First-principles data

* CH3C(CH)OH* dissociation to CH2C(CH)OH* + H* at the (111) surface of nickel: r²SCAN+rVV10//rev-vdW-DF2 (remark: not checked against measurements) ΔE of reaction with adsorbates at infinite separation -0.21 eV
* the gas-phase reaction Ni(dmap)2 → Ni(dmap) + dmap, dmap: 1-dimethylamino-2-propoxide: r²SCAN+rVV10//PBE0-D3(BJ) (remark: not checked against measurements; a ground state's spin is unsure) reaction enthalpy Δ_rH at T = 298 K 436.0 kJ/mol
* bare Mo(110) slab, C atom (in CH3N; bonded to 3 H and N) of the adsorbed product of the step NMe2* → NMe* + CH3* (earlier: NMe2 is adsorbed alone), coverage 0.89 per nm²: PBEsol ΔSCF on r²SCAN+rVV10 geometries (remark: not checked against measurements; the product may have lower forms) core-level C 1s binding-energy shift (relative to C bonded to 3 H and N in gaseous HNMe2, after adding the adsorbate-free surface's work function) -1.46 eV
* the gas-phase dissociative electron attachment e⁻ + Ga(NCO) → Ga⁻ + NCO: PBE0-D3(BJ)//ωB97X-D3(BJ) (remark: not checked against measurements; an atom's spin-orbit lowering may be too small) E_th (thermochemical, 0 K) 4.26 eV
* amorphous TiO2 with 4.1×10¹⁴ OH/cm², reaction MoCl5 → MoCl4* + Cl* at a full inhibitor layer of butylphosphonic acid (bound by BuPO3H2 + OH* → PC4H10O3* + H2O; 3.4 per nm²), 1.46 nm² cell: r²SCAN+rVV10 (remark: an unconfirmed saddle; one patch of a glass that a learned potential made) q_Bader of the reacting Ti atom at the transition state 2.34 e, q_Bader of the reacting O atom at the transition state -1.03 e, q_Bader of the reacting Mo atom at the transition state 2.09 e, q_Bader of the reacting Cl atom at the transition state -0.38 e
* orthorhombic (Pca2_1) Hf0.5Zr0.5O2(001) ferroelectric capacitor with W(110) electrodes at zero bias, 8 cation planes thick, ordered alloy, bcc W strained to fit the film, abrupt single-domain model, polarization counted from cubic fluorite, with 1/2 O removed and 1/2 N added for each outermost cation at its top interface, polarized toward the top interface: RPBE on r²SCAN+rVV10 geometries (remark: not checked against measurements) electric field in the film perpendicular to the interfaces (positive in the polarisation direction) -1.5 MV/cm
* gas-phase reaction Si(CH3)3(N(CH3)2) → Si(CH2)(CH3)(N(CH3)2) + CH4: ωB97M-V//PBE0-D3(BJ) (remark: not checked against measurements) reaction enthalpy Δ_rH at T = 298 K 201.3 kJ/mol
* a free-standing (001) film of 7 cation layers cut from tetragonal (P42/nmc) Hf0.5Zr0.5O2, indexed on a 3.6 × 3.6 × 5.2 Å cell, Hf and Zr in alternate planes, bare: one-shot HSE06 on r²SCAN+rVV10 orbitals and geometries (remark: not checked against measurements) surface energy (mean of both faces) 1.30 J/m², E − E(bulk monoclinic P21/c) 421.9 meV per cation, ΔE_bulk of the parent phase relative to the m-phase (P21/c) 125.5 meV per cation
* a-Ga2O3, O vacancy (charge +1): HSE06 on r²SCAN geometries (remark: not checked against measurements; a learned potential made the glass; such forms are almost never the stable ones; some sites may ionize in a larger cell; some sites aren't minima in HSE06) rms width of the whole ESR spectrum from In, Ga and H hyperfine splittings (mean of 35 sites) 112.5 mT, smallest overall electron spin resonance rms line width due to In, Ga and H hyperfine structure among 35 sites 54.8 mT, total In, Ga and H hyperfine broadening of the ESR signal (1σ), highest of 35 sites 216.7 mT, 1σ scatter over 35 sites in the square root of the second central moment of the full ESR spectrum from In, Ga and H hyperfine splittings 39.4 mT
* WSi2 [I4/mmm], Mg in solid solution, rich limits set by the pure elements or spontaneous vacancies, ignoring other compounds: r2SCAN meta-GGA (remark: not checked against measurements; may not be converged with the cell's size; this route is in doubt) W-rich equilibrium activation enthalpy of interstitial diffusion, with its most stable site as the zero of energy 8.51 eV, Si-rich equilibrium activation enthalpy of interstitial diffusion, with its most stable site as the zero of energy 8.04 eV
* surface decomposition of CH3C(CH2)NH2* to CH3C(CH2)NH* + H* on the Si termination of NiSi2(111): rev-vdW-DF2 breaking N-H bond distance at the TS 1.49 Å, magnitude of the TS imaginary frequency with the slab atoms held fixed 909 1/cm, net Bader charge of the adsorbate at the transition state -0.61 e, zero-point energy contribution to the forward activation barrier -0.18 eV
* Cu(111) (clean surface), reaction Co(CO)3(NO) → Co(CO)3* + NO*, 0.88 nm² cell, gas at 10 Pa: transition-state theory on optB88-vdW//r²SCAN+rVV10 (remark: r2SCAN+rVV10 missed its lab check on sticking probabilities; a structure isn't fully relaxed; the product can fall back, so it assumes a further step that takes 1 s; with estimated vibrations) log10 of net reaction events per site per second at 150 °C, disregarding competing reactions -3.5, log10 of net reaction events per site per second at 250 °C, disregarding competing reactions -5.3, log10 of net reaction events per site per second at 350 °C, disregarding competing reactions -6.5, log10 of net reaction events per site per second at 450 °C, disregarding competing reactions -7.4
* Ge(100)-(2×1), with one H on each dimer atom, etch step (*Ge)2(*GeH)GeF + HF(g) + NH3(g) → (*Ge)2GeF2 + *GeH2 + NH3(g) (HF breaking the Ge-Ge dimer bond, with NH3 as the proton's relay), 1.28 nm² cell: r²SCAN+rVV10 (remark: its k-points omit Γ, so the gap may be too wide) slab valence band maximum (VBM) including surface states, relative to vacuum, before reaction -5.22 eV, lowest unoccupied level of the slab relative to the vacuum level before reaction -3.83 eV, highest occupied energy level of the slab relative to vacuum after the reaction step and removal of any gaseous product -5.26 eV, bottom of the slab's unoccupied states relative to vacuum at the end of the step, with any evolved gas removed -3.79 eV
* amorphous SiO2 with 4.1×10¹⁴ OH/cm², reaction O-H* + Hf(NMe2)4 → O-Hf(NMe2)3* + HNMe2 (Hf(NMe2)4 = tetrakis(dimethylamido)hafnium) at a full inhibitor layer of benzotriazole (bound by benzotriazole + OH* → C6H4N3* + H2O; 2.1 per nm²), 1.45 nm² cell, gas at 10 Pa: transition-state theory on rev-vdW-DF2//r²SCAN+rVV10 (remark: not checked against measurements; one patch of a glass that a learned potential made; the slab has a lower form; with estimated vibrations) Arrhenius activation energy for reaction from the adsorbed state (250 °C) 0.74 eV, decadic logarithm of the rate coefficient in s⁻¹ for reaction out of the adsorbed state at 250 °C 3.5, log10 k_r (reverse reaction, k_r in s⁻¹) at 250 °C -3.4, activation energy from the local Arrhenius slope for gaseous product desorption at 250 °C 0.44 eV, log10(k_des/s⁻¹) of the gaseous product at 250 °C 11.9, log10 of the fraction of impinging molecules that react at 250 °C -9.2
* Ru(0001) (clean surface), RuO4 adsorbed on a full inhibitor layer of ethanol (bound by EtOH → C2H5O* + ½ H2; 5.7 per nm²), less one molecule per cell,, 1.57 nm² cell, gas at 10 Pa: transition-state theory on r²SCAN+rVV10 (remark: not checked against measurements; the adsorbed precursor is ionized, so this holds only at about one per cell; with estimated vibrations) log10 θ_eq of the intact molecule at 250 °C, neglecting reactions -1.3
* amorphous Ga-Zn mixed oxide with a molar Ga-to-Zn ratio of 5:1, Ga atom (neighbours O at 1.88, 1.90 and 1.90 Å; nearest metal Ga at 2.83 Å; 1.98 Å from the defect) with the most spin in its sphere at an O vacancy (charge +1; the missing O was bonded to 3 Ga; nearest metals Ga at 2.0 Å, Ga at 2.4 Å, Ga at 2.5 Å, Ga at 3.1 Å and Zn at 3.5 Å): LAK on r²SCAN geometries (remark: a learned potential made the glass; this form is never the stable one in HSE06) N_s↑ − N_s↓ in the atom's PAW sphere 0.200 electrons, spin-up minus spin-down p occupancy of the atom's PAW sphere 0.132 electrons, on-site d spin population (PAW sphere) -0.001 electrons